Crystal, Symmetry, Case, Theory, Remark, Hole mass (harmonic mean over directions) [m_e], measured
Al₃As₂Sb, "Cm, no. 8", "+3% biaxial strain in (001), no Poisson relaxation", GGA-PBEsol, doubtful, 0.197, -
SnSi₂O₆, "C222, no. 21", -, r²SCAN, -, 1.960, -
lonsdaleite (carbon), -, at p = 6 GPa, GGA-PBEsol, -, 0.454, "C (diamond, Fd-3m): hole mass 1.1 m_e (single crystal, effective mass from Hall data, natural p-type, Hall measurements)"
ordered In₀.₂Ga₀.₆Al₀.₂N, "R3m, no. 160", -, r²SCAN+rVV10, -, 0.578, -